First-principles data

| Compound | Symmetry | System | Method | Remark | Average DOS within approximately ±0.2 eV of the Fermi level [states/eV per atom] |
|---|---|---|---|---|---|
| hexagonal NbTe₂ | P6̄m2, #187 | nanosheet, 2-layer stack | HSE06+D3(BJ) | - | 0.793 |
| Cu₅Mg | - | (110) surface slab, ~10 Å thick ({311} of the parent cubic lattice), outermost Cu replaced by Ag | SOGGA | - | 0.326 |
| Y2RuIn3 | P63/mmc | (10-10) surface, 10.0 Å film | LDA | - | 0.791 |
| hexagonal AlAuNb₄C₂ | P6̄m2, #187 | (112̄0) surface plane, 4.7 Å slab | PBEsol | - | 0.584 |
| triclinic Bi₂HgSn₂ | P1̄, #2 | (001) surface plane, 11.5 Å slab | LDA | - | 0.576 |
| In2CuAu3Sn3 | P3m1 | (11-20) surface, 6.9 Å film | r2SCAN | - | 0.498 |
| BiSr₂F₂ | - | (101) surface slab, thickness t ≈ 8 Å (ordered-cell indices), Cl substitution at the outermost F sites | LDA | - | 0.312 |
| SrPdAuSn2 | P4/nmm | (100) surface, 4.7 Å film | HSEsol | doubtful | 0.556 |
| Pd3S | Cmcm | (100) surface, 7.3 Å film | HSE06 | - | 0.290 |
| tetragonal SnIrBaGe | P4/nmm, #129 | (100) surface plane, 4.2 Å slab | r2SCAN | doubtful | 0.438 |
| rhombohedral AlPtLa₂ | R3m, #160 | (112̄0) surface plane, 11.3 Å slab | HSE06 | - | 0.721 |
| tetragonal CuRh₃ | I4/mmm, #139 | (100) surface plane, 5.6 Å slab | r2SCAN | doubtful | 1.571 |